{"compound": "orthorhombic Ga2ZnAu", "space_group": "Cmcm, No. 63", "method": "DFT-PBEsol", "K_0 [GPa]": 90}